Simulation summary

1. Ca(001)/TaC(001) stack: r2SCAN+rVV10 work of separation 1.47 J/m2, work of adhesion Wad (at most 2γ_metal) 1.10 J/m2, equilibrium contact angle 0 degrees, interface spacing 2.49 Å
2. orthorhombic YF₃(010)/orthorhombic Ag₂SiO₃(011) interface: r2SCAN+rVV10 work of separation 0.83 J/m2, minimum interfacial distance 2.26 Å, interfacial dipole 1.08 eV
3. ferroelectric orthorhombic ZrO₂(110)/cubic HfO₂(110) interface: r2SCAN+rVV10 work of separation 3.72 J/m2, minimum interfacial distance 2.13 Å, interfacial dipole 0.00 eV
4. Cr(110)/β-silicon nitride-type Si₃N₄(101̄0) stack: r2SCAN+rVV10 (remark: this method failed its lab check) work of separation 3.32 J/m2, work of adhesion Wad (at most 2γ_metal) 3.32 J/m2, equilibrium contact angle 87 degrees
5. NiAl(110)/corundum-type Ga₂O₃(112̄0) stack: r2SCAN+rVV10 (remark: this method failed its lab check) work of separation 1.51 J/m2, work of adhesion Wad (at most 2γ_metal) 1.51 J/m2, equilibrium contact angle 104 degrees
6. tetragonal Fe₂B(001)/X₁-La₂SiO₅(100) interface: r2SCAN+rVV10 (remark: this method failed a lab check: work of separation) work of separation 1.39 J/m2
7. β-Ba₂TiO₄(101̄)/monoclinic SrBi₂O₄(100) interface: r2SCAN+rVV10 work of separation 0.46 J/m2, minimum interfacial distance 2.70 Å, interfacial dipole -0.07 eV
8. α-Ti₃AlC₂(0001)/cubic TaN(100) interface: r2SCAN+rVV10 work of separation 3.79 J/m2, minimum interfacial distance 2.03 Å, junction contact potential 1.73 eV
9. hexagonal InN(112̄0)/cubic CoCr₂O₄(100) interface: r2SCAN+rVV10 work of separation 2.50 J/m2, minimum interfacial distance 1.90 Å, interfacial dipole -1.08 eV
10. orthorhombic Al₂TiO₅(010)/tetragonal InGaP₂(100) [zincblende (110)] interface: r2SCAN+rVV10 work of separation 0.37 J/m2, minimum interfacial distance 2.25 Å, interfacial dipole -0.03 eV
11. triclinic In₄Sn₃O₁₂(011̄)/trigonal ZrS₂(0001) interface: r2SCAN+rVV10 work of separation 0.72 J/m2, minimum interfacial distance 1.94 Å, interfacial dipole 0.13 eV
12. Pm-3m SrTiO3(110) on R-3m Sr3V2O8(01-12): r2SCAN+rVV10 work of separation 1.31 J/m2, minimum interfacial distance 2.27 Å, interfacial dipole 0.90 eV
13. stack of two PdTe monolayers: r2SCAN+rVV10 (remark: this method failed a lab check: work of separation) work of separation 0.847 J/m2
14. Ni(001)/brookite-type TiO₂(001) stack: r2SCAN+rVV10 (remark: this method failed a lab check: a work of adhesion's change between two substrates) work of separation 1.80 J/m2, work of adhesion Wad (at most 2γ_metal) 1.80 J/m2, equilibrium contact angle 113 degrees [measured: Ni on TiO2: work of adhesion = 1.76 J/m² (liquid metal, sessile drop)]
15. Sn(100)/Ta₂O₅(111) stack: r2SCAN+rVV10 (remark: this method failed a lab check: a work of adhesion's change between two substrates) work of separation 0.46 J/m2, work of adhesion Wad (at most 2γ_metal) 0.46 J/m2, equilibrium contact angle 103 degrees
16. bcc Cr(100)/antiperovskite Ti₃AlC(100) interface: r2SCAN+rVV10 work of separation 4.75 J/m2, minimum interfacial distance 2.00 Å, junction contact potential -0.53 eV